DFT results

Within transition-state theory on ωB97M-V//r2SCAN+rVV10 with a CCSD(T) cluster correction, the reaction O-H* + AlCl3 → O-AlCl2* + HCl (first ligand exchange) on hydroxylated (101) surface of α-cristobalite SiO₂, 4.9 OH nm⁻², all single silanols (lateral cell area of 1.63 nm²) (remark: r2SCAN+rVV10 missed its lab check on barriers; a lower path may exist) is found to have a log10[k(100 °C)/s⁻¹], starting from the adsorbed state of 3.5, a log10[k(200 °C)/s⁻¹], starting from the adsorbed state of 5.3, a log10[k(300 °C)/s⁻¹], starting from the adsorbed state of 6.4 and a log10[k(400 °C)/s⁻¹], starting from the adsorbed state of 7.3.
Within transition-state theory on HSE06-D3(BJ)//r2SCAN+rVV10, the reaction PH2* → PH* + H* (decomposition of an adsorbed fragment; the group's H moves to a surface Si atom that is two bonds from its site, and its P atom bonds to a surface Si atom that is two bonds from its site) at the two atoms of one dimer (Si-PH2 and Si-H) on otherwise clean Si(001)-2×1 at ε∥ = −1.5% (lateral cell area of 2.29 nm²) (remark: r2SCAN+rVV10 missed its lab check on barriers; a bare dimer is flat rather than buckled in some state) is found to have a lg(k/s⁻¹) at 400 °C of 5.5, a lg(k/s⁻¹) at 600 °C of 7.2, a lg(k/s⁻¹) at 800 °C of 8.2 and a lg(k/s⁻¹) at 1000 °C of 8.9.
The reaction Si3H8(g) → Si2H5* + SiH3* (dissociative adsorption; Si2H5 goes to the Ge atom and SiH3 to the Si atom) at the two atoms of one dimer (bare Si and bare Ge) on hydrogen-passivated (2×1) reconstruction of the silicon (001) surface, outside the reaction site (lateral cell area of 2.36 nm²) was studied in transition-state theory on rev-vdW-DF2//r2SCAN+rVV10 (remark: r2SCAN+rVV10 missed its lab check on barriers), where its log10[k(800 °C)/s⁻¹], starting from the adsorbed state equals 10.6 and its log10[k(1000 °C)/s⁻¹], starting from the adsorbed state equals 10.9.